r2SCAN+rVV10 predicts that polar orthorhombic (Pca21) Hf0.5Zr0.5O2 with La on 12.5% of the cation sites and Mo on 6.25% of the cation sites (stress-free, one quasi-random Hf13Zr13La4Mo2O64 cell, uniform polarization reversal through the tetragonal structure) (remark: this method missed its lab check; probably an upper bound; real films switch at far lower fields) has an intrinsic coercive field from the path's steepest slope (forward) of 5.1 MV/cm and an intrinsic coercive field from the path's steepest slope (backward) of 5.1 MV/cm.

r2SCAN+rVV10 predicts that the polar o-phase of Hf₀.₅Zr₀.₅O₂ (Pca2₁) ((101) epitaxial film, biaxial strain of +2%, alloy modelled by one Hf₁₆Zr₁₆O₆₄ SQS, spatially uniform switching where the spacer layers turn polar and the polar layers turn into spacers) (remark: this method missed its lab check; another path to the same state is lower; real films switch at far lower fields) has an intrinsic coercive field from the path's steepest slope (forward) of 16.6 MV/cm and an intrinsic coercive field from the path's steepest slope (backward) of 15.9 MV/cm.

DFT (r2SCAN) gives beryllium-doped ZrO₂ in the polar Pca2_1 phase, Be on 3.12% of cation sites with compensating V_O on 1.56% of O sites ((111) epitaxial film, biaxial strain of 0%, alloy modelled by one Zr₃₁BeO₆₃ SQS, spatially uniform switching where the spacer layers turn polar and the polar layers turn into spacers) (remark: the same calculation in r2SCAN+rVV10 missed its lab check; real films switch at far lower fields) an intrinsic coercive field from the path's steepest slope (forward) of 7.1 MV/cm and an intrinsic coercive field from the path's steepest slope (backward) of 8.4 MV/cm.

r2SCAN+rVV10 gives wurtzite GaN with Mg on 16.7% of the cation sites and Hf on 16.7% of the cation sites ((0001) film at 0% biaxial strain, one quasi-random Ga32Mg8Hf8N48 cell, uniform polarization reversal through the layered hexagonal structure) (remark: this method missed its lab check; real films switch at far lower fields) an intrinsic coercive field from the path's steepest slope (forward) of 27.6 MV/cm and an intrinsic coercive field from the path's steepest slope (backward) of 27.9 MV/cm.

r2SCAN+rVV10 predicts that wurtzite GaN with Mg on 16.7% of the cation sites and Zr on 16.7% of the cation sites ((0001) film at -2% biaxial strain, one quasi-random Ga32Mg8Zr8N48 cell, uniform polarization reversal through the layered hexagonal structure) (remark: this method missed its lab check; real films switch at far lower fields) has an intrinsic coercive field from the path's steepest slope (forward) of 35.2 MV/cm and an intrinsic coercive field from the path's steepest slope (backward) of 35.0 MV/cm.

DFT (r2SCAN) gives the polar Pca2₁ phase of Hf₀.₅Zr₀.₅O₂ doped with N on 3.12% of anion sites and compensated by vacancies on 1.56% of O sites (uniform cation-plane-crossing switching path through Pbcm (oxygen crosses), (111) film, ε_biax = 0%, one quasirandom Hf₁₆Zr₁₆O₆₁N₂ cell) (remark: the same calculation in r2SCAN+rVV10 missed its lab check; real films switch at far lower fields) an intrinsic coercive field from the path's steepest slope (forward) of 18.6 MV/cm and an intrinsic coercive field from the path's steepest slope (backward) of 17.5 MV/cm.

r2SCAN+rVV10 gives lanthanum-doped HfO₂ in the polar Pca2_1 phase, La on 6.25% of cation sites with compensating V_O on 1.56% of O sites (uniform cation-plane-crossing switching path through Pbcm (oxygen crosses), (001) film, ε_biax = +2%, one quasirandom Hf₃₀La₂O₆₃ cell) (remark: this method missed its lab check; real films switch at far lower fields) an intrinsic coercive field from the path's steepest slope (forward) of 16.8 MV/cm and an intrinsic coercive field from the path's steepest slope (backward) of 16.6 MV/cm.

DFT (PBEsol) predicts that wurtzite ZnO with Si on 2.08% of the cation sites and compensating vacancies on 2.08% of the cation sites (stress-free, one quasi-random Zn46SiO48 cell, uniform polarization reversal through the layered hexagonal structure) (remark: the same calculation in r2SCAN+rVV10 missed its lab check; real films switch at far lower fields) has an intrinsic coercive field from the path's steepest slope (forward) of 18.8 MV/cm and an intrinsic coercive field from the path's steepest slope (backward) of 18.9 MV/cm.